Calculated properties

| Crystal | Space group | System | Method | Calculated energy separation between the highest filled and lowest empty states [eV] |
|---|---|---|---|---|
| WO3 | Pm-3m, no. 221 | neutral H interstitial (H(i)), 32-atom cell | vdW-DF-C09 | 0.000 |
| AlIn2N3 | Cm, no. 8 | Si substitutional on N (SiN) (site 2 of 6), 8.33% Si | r²SCAN | 0.000 |
| In5As3Sb2 | Cm, no. 8 | - | PBEsol | 0.000 |
| In3PAs2 | I-4m2 | neutral In-on-P antisite, under -1.5% of biaxial strain in the (001) plane, 30-atom cell | PBE | 0.000 |